First-principles data

Compound; System; Functional; Remark; Result
H-terminated Si(001)-(2×1) stepped surface whose SB step edges are rebonded; "reaction Si3H8(g) + H* → SiH3* + Si2H6(g) (exchange with a surface group; the molecule's Si atom gives one of its own H atoms to the leaving group, and takes the surface's) at a surface Si atom that is rebonded to a step, 4.73 nm² surface cell"; transition-state theory on r²SCAN+rVV10; "not checked against measurements; a lower path may exist"; "log10 of the rate constant in s⁻¹ from the adsorbed state at 800 °C 3.7; log10 of the rate constant in s⁻¹ from the adsorbed state at 1000 °C 5.1"
amorphous InGaZnO4 of low density (5.53 g/cm³); "In atom (with a share of the trapped electrons; neighbours O at 2.09, 2.23, 2.38 and 2.40 Å; nearest metal Zn at 2.65 Å; 1.89 Å from the defect) at an O vacancy (charge 0; the missing O was bonded to 1 In, 1 Ga and 2 Zn; nearest metals In at 1.9 Å, Zn at 2.0 Å, Zn at 2.2 Å, Ga at 2.3 Å and Zn at 3.6 Å)"; r2SCAN meta-GGA; "not checked against measurements; a learned potential made the glass; with the core hole its sign may differ"; "initial-state chemical shift of the In 1s binding energy from its mean in the defect-free film 0.15 eV; initial-state indium 1s core-electron binding energy minus that of the same atom without the defect 0.24 eV"
aqueous-phase hydrolysis of the Si-O linkage by H3O⁺ in the Si(OSiH3)(OH)F-OSiH3 cluster representing SiO2; 3 additional explicit water molecules, 1 M etchant, associative mechanism; PBE0-D3(BJ)/SMD//B3LYP-D4; "this method missed its lab check; probably too high, as the hydronium must stay beside the bond"; "G_rel of the reactant complex (RC) at 25 °C, with the infinitely separated reactants set to zero 34.2 kJ mol⁻¹; ΔG of TS1 for Si-O bond formation at 25 °C with respect to the separate reactants 67.5 kJ mol⁻¹; ΔG for forming the first intermediate, an adduct, from the separate reactants at 25 °C 69.0 kJ mol⁻¹; TS2 free energy vs. free reactants (2 H transfers, 25 °C) 80.8 kJ mol⁻¹; Gibbs free energy of the second intermediate (adduct) relative to the separated reactants at 25 °C 78.4 kJ mol⁻¹; Gibbs free energy change from the isolated reactants to transition state 3 (silicon–oxygen bond scission) at 25 °C 81.1 kJ mol⁻¹"
hydroxylated α-cristobalite SiO2(101) (single silanols, 4.9 OH/nm²); "band of the C-C stretch of CH bonded to two C (mixed with the bend of CH bonded to two C; the highest in wavenumber of 4 such; 2 modes per cell) at the reacting site after the step O-H* + SiPh(OMe)3 → O-SiPh(OMe)2* + MeOH, cell area 1.6 nm²"; r²SCAN+rVV10; "not checked against measurements; the product may have lower forms"; out-of-plane IR intensity per cell 3.2 km/mol
reaction chain-C6* → CCCCC* + C* on Al/Ni-terminated NiAl(110); chain-C6: a chain of bare carbon atoms; harmonic transition-state theory on r²SCAN+rVV10//rev-vdW-DF2; the same calculation in rev-vdW-DF2 missed its lab check on barriers; "log10 kf(200 °C) in s⁻¹ -3.2; log10 kf(300 °C) in s⁻¹ -0.6; log10 kf(400 °C) in s⁻¹ 1.3; log10(k_rev/s⁻¹) at 300 °C, per site at unit coverages -1.4"
gaseous RuF2(NH2); name: amidodifluororuthenium; PBE0-D3(BJ)//ωB97X-D3(BJ); not checked against measurements; vertical detachment energy of the anion 2.03 eV
HfCp2Cl2 adsorbed on Ru(0001), with a full layer of H in fcc hollows; intact molecule, surface coverage 0.99 nm^-2; r²SCAN+rVV10; not checked against measurements; adsorption energy, negative when adsorption is favourable -0.77 eV
clean platinum (111) surface; "tricarbonyl(trimethylenemethane)ruthenium adsorbed on a full inhibitor layer of acetylacetone (enol) (bound by Hacac → C5H7O2* + ½ H2; 2.4 per nm²), 1.67 nm² supercell"; transition-state theory on r²SCAN+rVV10; "not checked against measurements; with estimated vibrations"; "activation energy for molecular desorption from the Arrhenius equation at 250 °C 0.57 eV; log10 of the prefactor of molecular desorption in s⁻¹ at 250 °C 17.6; log10 of the molecular desorption rate constant in s⁻¹ at 150 °C 10.7; log10 of the molecular desorption rate constant in s⁻¹ at 250 °C 12.1; log10 of the molecular desorption rate constant in s⁻¹ at 350 °C 12.9"
bare m-HfO2(-111) surface; reaction Hf* + 2 BBr3(g) → [2 B in Hf's place, with 2 Br adsorbed]* + HfBr4(g) at a top Hf atom (originally bonded to 6 O), 1.31 nm² surface cell; ωB97M-V//r²SCAN+rVV10; not checked against measurements; conversion-step reaction energy (negative = exothermic) -5.61 eV
native copper oxide modeled as Cu2O(100) with 5.6 bridging OH nm⁻²; "reaction Hf(NMe2)4 → Hf(NMe2)3* + NMe2* (Hf(NMe2)4 = tetrakis(dimethylamido)hafnium) at a full inhibitor layer of ethanol (bound by EtOH + OH* → C2H5O* + H2O; 5.6 per nm²), 1.43 nm² surface unit cell, gas-phase pressure of 10 Pa"; transition-state theory on HSE06-D3(BJ)//r²SCAN+rVV10; "not checked against measurements; a surface atom is drawn up, over an unknown barrier; from a constrained structure, not a true saddle; the final products' energy is unknown; with estimated vibrations"; "log10(net TOF / s⁻¹) at 150 °C, without competing reactions -55.2; log10(net TOF / s⁻¹) at 250 °C, without competing reactions -45.7; log10(net TOF / s⁻¹) at 350 °C, without competing reactions -39.2"
an isolated pair of neutral Rb and Hf atoms; lowest electronic state found, spin-unrestricted; scalar-relativistic r²SCAN; -; "⟨S²⟩ value at R = 0.35 Å 0.76; ⟨S²⟩ value at R = 0.4 Å 0.76; ⟨S²⟩ value at R = 0.45 Å 3.75; ⟨S²⟩ value at R = 0.5 Å 3.75; ⟨S²⟩ value at R = 0.6 Å 0.77; ⟨S²⟩ value at R = 0.7 Å 0.76"
the gas-phase dissociative ionization e⁻ + Co(MeCp)(CO) → Co(CO) + MeCp⁺ + 2 e⁻; -; r²SCAN-D4//ωB97X-D3(BJ); "not checked against measurements; a ground state's spin is unsure"; thermodynamic energy threshold E_thr at 0 K 11.63 eV
diamond-cubic Ge; substitutional phosphorus (PGe), defect charge of +1; HSE06 hybrid DFT; -; "P–Ge distance to the 4 nearest Ge neighbors 2.43 Å; P–Ge bond-stretching force constant (4 nearest Ge neighbours) 5.2 eV/Å²"
one Kr atom on free-standing monolayer h-BN with a triangular nine-atom hole (six B and three N) whose 9 rim atoms each carry one H; -; transition-state theory on RPBE-D3(0) on r²SCAN+rVV10 geometries; "not checked against measurements; rough, by a factor of ten or more; no tunnelling"; "log10 of the permeation rate per pore in s⁻¹ from the gas at 1 bar and 25 °C 3.7; log10 of the permeation rate per pore in s⁻¹ from the gas at 1 bar and 400 °C 5.2"
solid Ga(C8H19Sb)(tBu)3 (C8H19Sb has SMILES C[CH2][Sb]([CH2]C)[C](C)(C)C); molecular crystal, space group P21/c, 4 formula units per primitive cell; rev-vdW-DF2; -; "⟨Ga–C⟩ 2.058 Å; ⟨Ga–Sb⟩ 2.894 Å; min. intermol. C-H dist. 2.68 Å; shortest intermolecular H···H distance 2.17 Å; shortest intermolecular C···C distance 3.56 Å"
asymmetric 46.8° grain boundary (1 -12 8)/(14 -3 2) (Σ19) in bcc Mo; -; r2SCAN meta-GGA; -; maximum interstitial hole radius, hole centre to nearest atom centre 2.21 Å
amorphous In2O3; O atom (bonded to 4 In at 2.10 to 2.38 Å), defect-free, quenched sample 3; r²SCAN with semicore states; "such values missed their lab check; a learned potential made the glass; the sign means little, as η is near 1"; C_Q(¹⁷O) 2.27 MHz
amorphous Si3N4 with 4.3 NH2 and 4.3 NH per nm²; "reaction [C2H4S2]H* + MoO2Cl2 → [C2H4S2]MoO2Cl* + HCl at a full inhibitor layer of 1,2-ethanedithiol (bound by ethanedithiol + NH2* → C2H5S2* + NH3; 3.4 per nm²), less one molecule per cell,, 1.16 nm² cell, gas at 10 Pa"; transition-state theory on ωB97M-V//r²SCAN+rVV10; "not checked against measurements; its edge-sharing tetrahedra may be unusually reactive; one patch of a glass that a learned potential made; the reference layer relaxed to a lower form; the slab has a lower form; with estimated vibrations"; "log10(net TOF / s⁻¹) at 250 °C, without competing reactions -2.9; log10(net TOF / s⁻¹) at 400 °C, without competing reactions -2.4; log10(net TOF / s⁻¹) at 550 °C, without competing reactions -2.1"
oxygen vacancy in amorphous In–Ga–Zn–O (In:Ga:Zn = 2:1:2); sample #7 (161 atoms), Fermi level at the CBM, relative to ½O2; r2SCAN meta-GGA; "a learned potential made the glass; not checked against measurements; corrected for the glass's own relaxation"; lowest defect formation energy over all sites, charge state +2 1.69 eV
adsorbate-free Co(0001); "reaction Ru(dmbd)(CO)3 → Ru(dmbd)(CO)2* + CO* (dissociative adsorption; dmbd = 2,3-dimethylbutadiene), 0.84 nm² surface cell"; RPBE//r²SCAN+rVV10; r2SCAN+rVV10 missed its lab check on barriers; "Ea from the adsorbed state -0.03 eV; ΔE‡ measured from the infinitely separated reactants 0.05 eV; Ea,rev 0.51 eV; overall kinetic barrier (largest cumulative energy climb between any state and a later one) 0.08 eV"
polar o-ZrO2 with 6.25% of the cations replaced by Er and 1.56% of the O sites left vacant as compensation; (001) layer strained biaxially by -2%, random alloy modelled by a single Zr30Er2O63 SQS, no domain walls, long axis as 1 and polarization direction as 3, fluorite taken as the nonpolar reference; r²SCAN+rVV10; not checked against measurements; "second-order elastic constant C11 421 GPa; second-order elastic constant C22 380 GPa; second-order elastic constant C33 401 GPa; second-order elastic constant C23 144 GPa; second-order elastic constant C13 138 GPa; second-order elastic constant C12 196 GPa"
gas-phase dissociation AlMe(nBu)⁻ → Al(nBu) + CH3⁻; -; ωB97M-V//ωB97X-D3(BJ); not checked against measurements; ΔE of dissociation at 0 K 2.78 eV
InF3 (01-12) surface; reaction In* + 3 F* + Ga(NMe2)3(g) → In vacancy + InF2(NMe2)(g) + GaF(NMe2)2(g) at a top In atom (originally bonded to 6 F), 1.17 nm² surface cell; rev-vdW-DF2//r²SCAN+rVV10; r2SCAN+rVV10 missed its lab check on which materials etch; overall reaction energy, normalised to the number of atoms removed 3.91 eV
AlN(0001) with a mixed 3:1 NH2:NH3 termination, one group on every top Al atom; bis(dimethylamino)dimethylsilane adsorbed, 1.00 nm² supercell; transition-state theory on HSE06-D3(BJ)//r²SCAN+rVV10; "not checked against measurements; the polar slab has an unscreened field"; "activation energy for molecular desorption from the Arrhenius equation at 250 °C 0.49 eV; log10 of the molecular desorption rate constant in s⁻¹ at 150 °C 11.8; log10 of the molecular desorption rate constant in s⁻¹ at 250 °C 13.0"
tellurantimony (Sb2Te3); interstitial oxygen (O(i)); r²SCAN+rVV10; -; "r_min(O–Te), charge state q = 0 1.96 Å; r_min(O–Sb), charge state q = -2 2.14 Å"
isolated neutral Fe–Hf atom pair; ΔE = E_pair − ΣE_atom, lowest electronic state identified; scalar-relativistic r²SCAN; "not checked against measurements; lacks spin-orbit coupling, which matters here"; "pair interaction energy at an interatomic distance of 1.6 Å -0.011 eV; pair interaction energy at an interatomic distance of 1.8 Å -2.194 eV"
La atom inserted into amorphous AlN; EF at midgap; r²SCAN+rVV10 on r²SCAN geometries; "not checked against measurements; a learned potential made the glass"; lowest-energy charge state 1 e
θ-TaN(0001), with a full layer of NH in the places of the next N; "Hf atom (in Cl3Hf; bonded to 3 Cl, and to 3 N of the surface) of the adsorbed product of the step N-H* + HfCl4 → N-HfCl3* + HCl, areal coverage of 1.12 per square nanometer"; r²SCAN ΔSCF on r²SCAN+rVV10 geometries; "its lab check passed, but had no case like this; an idealized termination; the slab is probably too thin, so it may be 0.4 eV off; its calibration, in a metal, may not carry over; the product may have lower forms; less sure for a transition metal in a compound"; hafnium 4f7/2 electron binding energy below the Fermi level after calibration against a single experimental peak 15.63 eV
HCp adsorbed on the rhodium (111) surface; -; optB88-vdW//rev-vdW-DF2; the same calculation in rev-vdW-DF2 missed its lab check on binding energies; "Gibbs free energy change on adsorption (harmonic) at 200 °C and 10 Pa -0.84 eV; Gibbs free energy change on adsorption (harmonic) at 300 °C and 10 Pa -0.56 eV; Gibbs free energy change on adsorption (harmonic) at 400 °C and 10 Pa -0.28 eV"
substitutional nitrogen impurity (N_O) in an amorphous oxide of In and Ga in the atomic ratio 2:1; threefold O site in the pristine host with Ga at 1.90 Å and In at 2.03 and 2.18 Å, EF = EC, ½N2 and ½O2 as references; HSE06 hybrid DFT; "a learned potential made the glass; not checked against measurements, and a related check on crystals missed; one site in one model"; "defect formation energy E^f[X^q] for q = +1 4.87 eV; defect formation energy E^f[X^q] for q = -1 4.69 eV"
gas-phase reaction GaMe3(SMe2) → GaMe3 + Me2S; -; ωB97M(2)//PBE0-D3(BJ); this method missed its lab check; ΔH_diss(298 K) of the bond 55.8 kJ mol⁻¹
alpha-Al2O3; interstitial hydrogen complexed with interstitial hydrogen (H(i)–H(i)), charge +1, spin 1/2, about C1 symmetry, nucleus: O with 4 Al at 1.87 to 2.01 Å and 1 H at 1.94 Å, 1.94 Å from the atom with the most spin; DD-PBE0 on HSE06 geometries; this charge is never the stable one; "¹⁷O isotropic hyperfine coupling constant -34.3 MHz; ¹⁷O anisotropic hfi parameter (A∥ − a)/2 -10.1 MHz; nuclear quadrupole coupling constant of ¹⁷O 2.19 MHz; spin density integrated over the atom's Voronoi cell 0.054 electrons"